First-principles data

With r²SCAN, we obtain for Li2MnF5 (space group P-1) a largest spin moment on one atom of 3.427 μB. With r2SCAN+D3(BJ)-ATM, we obtain for a zirconium atom occupying an actinium lattice site in orthorhombic ScAcO<sub>3</sub> (space group Imma, orthorhombic) (substitution level 1/8) (remark: doubtful: differences from other cells or methods may come from unequal k-meshes, smearings or other settings) a largest spin moment on one atom of 0.466 μB. Calculations on a neutral cesium vacancy defect in trigonal RhCsSe<sub>2</sub> (space group P-3m1, trigonal) (36-atom supercell) with HLE16 yield a largest spin moment on one atom of 0.058 μB. With MGGAC, we obtain for C substituting for O (6-fold site) in Ba3SrTa2O9 (space group P-3m1) (3.7% C) (remark: doubtful: differences from other cells or methods may come from unequal k-meshes, smearings or other settings) a largest spin moment on one atom of 0.760 μB. Calculations on the (11-20) facet of trigonal BiRhBaO<sub>6</sub> (space group P312, trigonal) (5.4 Å thick layer) with LDA yield a largest spin moment on one atom of 0.001 μB. Calculations on the (11-20) facet of rhombohedral CrCuS<sub>2</sub> (space group R3m, rhombohedral) (6.9 Å thick layer) with AM05 yield a largest spin moment on one atom of 3.086 μB. Calculations on a neutral I vacancy in Ca4N2ClI (space group R-3m) (32-atom cell) with B3LYP (remark: doubtful) yield a largest spin moment on one atom of 0.010 μB. Calculations on monoclinic RuFeCa<sub>2</sub>Ba<sub>4</sub>Se<sub>12</sub> (space group C2/m, monoclinic) with HSE06 yield a largest spin moment on one atom of 3.482 μB. With PBEsol+SOC, we obtain for the (10-10) facet of rhombohedral CoAuS<sub>2</sub> (space group R-3m, rhombohedral) (3.8 Å thick layer) a largest spin moment on one atom of 0.472 μB and a largest orbital moment on one atom, in size of 0.038 μB. Calculations on the (11-20) facet of rhombohedral HoRbS<sub>2</sub> (space group R-3m, rhombohedral) (6.0 Å thick layer) with r²SCAN (remark: not the ground state) yield a largest spin moment on one atom of 3.954 μB. With GGA-PBEsol, we obtain for a phosphorus atom occupying a sulfur lattice site (next to 1 Ca and 5 Sr) in orthorhombic ordered Sr<sub>0.75</sub>Ca<sub>0.25</sub>S (space group Cmmm, orthorhombic) (substitution level 1/16) (remark: doubtful: two programs disagree under PBEsol) a largest spin moment on one atom of 0.550 μB. Calculations on trigonal GaFeRbF<sub>6</sub> (space group P312, trigonal) with GGA-PBEsol yield a largest spin moment on one atom of 3.529 μB. Calculations on Cs2CdNiF6 (space group Fm-3m) with AM05 (remark: not the ground state) yield a largest spin moment on one atom of 1.634 μB. Calculations on the (10-10) facet of hexagonal MnFrBr<sub>3</sub> (space group P6<sub>3</sub>/mmc, hexagonal) (13.2 Å thick layer) with HSE06 (remark: not the ground state) yield a largest spin moment on one atom of 4.651 μB. Calculations on the (10-10) facet of trigonal MnBaP<sub>2</sub>Se<sub>8</sub> (space group P-3, trigonal) (15.8 Å thick layer) with HISS yield a largest spin moment on one atom of 4.065 μB. Calculations on In4Al19GeAs4Sb20 (space group P3m1) with r2SCAN+D3(BJ) (remark: doubtful: the moment doesn't fit the electron count, so bands are partly filled on this k-mesh) yield a largest spin moment on one atom of 0.087 μB. With HISS, we obtain for the (100) facet of tetragonal CoSrNa<sub>2</sub>O<sub>4</sub> (space group I-4, tetragonal) (8.5 Å thick layer) a largest spin moment on one atom of 2.333 μB. Calculations on the (100) facet of tetragonal AmOCl (space group P4/nmm, tetragonal) (5.9 Å thick layer) with r²SCAN yield a largest spin moment on one atom of 6.063 μB. With HISS, we obtain for LaSmN2 (space group P4/mmm) (remark: doubtful: the run may have ended in a false, metastable or unconverged electronic or spin state) a largest spin moment on one atom of 5.202 μB. With r²SCAN, we obtain for a neutral carbon vacancy defect (next to 2 Fe) in monoclinic FeY<sub>2</sub>C<sub>2</sub> (space group C2/m, monoclinic) (30-atom supercell) a largest spin moment on one atom of 2.454 μB. With r²SCAN, we obtain for an arsenic atom occupying an oxygen lattice site (site 2 of 4) in bronze-phase TiO<sub>2</sub> (substitution level 1/24) (remark: doubtful: this method may have relaxed the cell to another structure than the given one) a largest spin moment on one atom of 0.295 μB. With mBEEF, we obtain for a neutral selenium vacancy defect (next to 3 Mn and 1 V) in monoclinic VMnSe<sub>3</sub> (space group Pm, monoclinic) (30-atom supercell) a largest spin moment on one atom of 4.257 μB. With r²SCAN, we obtain for KGdTe2 (space group R-3m) a largest spin moment on one atom of 6.783 μB. With vdW-DF2, we obtain for the (10-10) facet of trigonal Mo<sub>2</sub>FeKO<sub>8</sub> (space group P-3m1, trigonal) (4.9 Å thick layer) a largest spin moment on one atom of 0.848 μB. Calculations on the (001) facet of cubic SnCr<sub>4</sub>S<sub>8</sub> (space group F-43m, cubic) (10.0 Å thick layer) with HSE06 yield a largest spin moment on one atom of 2.985 μB. With LDA, we obtain for the (001) surface of YNiO3 (space group Pnma) (5.1 Å film) a largest spin moment on one atom of 0.653 μB. With r2SCAN+D3(BJ), we obtain for monoclinic VCsP<sub>2</sub>S<sub>7</sub> (space group C2, monoclinic) a largest spin moment on one atom of 1.807 μB. Calculations on BaLa2FeS5 (space group I4/mcm) with r²SCAN yield a largest spin moment on one atom of 3.330 μB. With optB88-vdW+U, we obtain for tetragonal CeMg<sub>2</sub>Si<sub>2</sub> (space group P4/mmm, tetragonal) a largest spin moment on one atom of 0.493 μB. Calculations on rhombohedral MnMgC<sub>2</sub>O<sub>6</sub> (space group R-3, rhombohedral) with WC yield a largest spin moment on one atom of 4.197 μB. Calculations on Cu2MnGeSe4 (space group Pmn21) with r2SCAN+rVV10 yield a largest spin moment on one atom of 4.374 μB. With r²SCAN, we obtain for the (11-20) facet of trigonal RuVBaO<sub>6</sub> (space group P312, trigonal) (7.7 Å thick layer) (remark: not the ground state) a largest spin moment on one atom of 1.230 μB.